Simulation summary

According to MACE-MPA-0 (machine-learned potential), ThAu [Cmcm] (+1% biaxial strain in the (001) plane) has a total energy per atom referenced to zero strain of 1.258 meV/atom and an average in-plane stress (σxx + σyy)/2 (tensile > 0) of 0.751 GPa.
According to MACE-MPA-0 (machine-learned potential), Ti₃MoAl₈ [No. 44] (ε_biax = +3% in the (001) plane, all other strains zero) has a total energy per atom referenced to zero strain of 22.66 meV/atom and an average in-plane stress (σxx + σyy)/2 (tensile > 0) of 7.078 GPa.
According to GGA-PBEsol, InAl₂N₃ [No. 119] has a volume of 12.0 Å³/atom.
According to GGA-PBE, ordered NiGe₀.₂₅Si₀.₇₅ [No. 146] has a density of states within about 0.2 eV of the Fermi energy of 0.359 states/eV per atom.
According to GGA-PBEsol, MgNiF₄ [No. 65] has a conduction-band effective mass of 2.08 m₀.
According to GGA-PBE, Hf₄PdCd [No. 12] (uniaxial [010] strain of -3%) has a volume of 20.6 Å³/atom.
According to PBE+D3(BJ), NbMoSe₂S₂ [No. 156] (P3m1 ordered phase, 10% dissimilar pairs) has a unit-cell parameter a of 3.286 Å, a lattice parameter c of 12.30 Å, a ρ of 5.929 g/cm^3 and an avg. NN distance rNN of 2.475 Å.
At the HSE level, ordered WSe₁.₂₅Te₀.₇₅ [No. 156] shows a computed energy gap of 1.05 eV.
At the HSE level, ordered Si₀.₅Ge₀.₅O₂ [No. 4] (+3% (001) biaxial strain) shows a computed energy gap of 6.08 eV.
According to GGA-PBEsol, PbB₂VO₆ [No. 148] has a volume of 11.1 Å³/atom.
At the GGA-PBE level, ordered GaP₀.₅As₀.₅ [No. 115] ([110], [001] shear strain component = +1.5%) (remark: doubtful) shows a mean high-frequency relative permittivity of 12.83 and a direction-averaged n(0) of 3.582.
According to PET-OMat-S (machine-learned potential), FeIrNi₂ [No. 164] has a B0 of 214 GPa.
According to rSCAN, ordered In₀.₂₅Ga₀.₇₅N [No. 156] (remark: doubtful: it includes the strain energy of another functional's geometry) has a formation energy per atom of -0.43 eV atom⁻¹.
At the PET-MAD-S 1.6 (machine-learned potential) level, InGa₂Al₃As₆ [No. 8] shows a formation energy per atom of -0.51 eV atom⁻¹.
In experiments on Sn (I41/amd), the highest zone-centre phonon is 126.6 cm⁻¹ (β-Sn, Γ5 mode, zero-pressure value of fit to pressure data, Raman spectroscopy). At the GGA-PBEsol level, β-Sn (remark: without LO-TO splitting) shows an ω_max(Γ) of 132 cm-1.
According to PET-OMat-S (machine-learned potential), CoPdGe₂ [No. 4] has a shear modulus (VRH average) of 32.79 GPa and an isotropic Young's modulus in the Voigt–Reuss–Hill (VRH) scheme of 89.17 GPa.
According to GGA-PBEsol, ordered In₀.₂₅Sc₀.₇₅N [No. 6] (constrained to the InGa₃N₄ lattice) has a conduction-band effective mass of 0.46 m₀.
At the PET-MAD-S 1.6 (machine-learned potential) level, YN [No. 194] (starting prototype: NiAs) shows a B0 of 147 GPa.
At the PET-OMAD-S (machine-learned potential) level, NaTl-type LiAl (uniaxial [001] strain of +3%) shows a volume of 15.9 Å³/atom.
According to WC, ordered Ta₀.₅Nb₀.₅As [No. 44] (+1.6% (100) biaxial strain) has a computed energy gap of 0.00 eV.
According to PET-OMAD-S (machine-learned potential), In4GaBP6 [Cm] (remark: without LO-TO splitting) has an ω_max(Γ) of 600 cm-1.
At the GGA-PBE level, Ti2Si3C5 [P3m1] (at 2 GPa) shows a computed minimum direct band gap of 1.276 eV.
At the r²SCAN level, wurtzite Si₀.₅Ge₀.₅ [No. 186] shows a B0 of 86 GPa.
At the GGA-PBEsol level, BaPbSn₂O₆ [No. 123] shows a conduction-band effective mass of 0.22 m₀.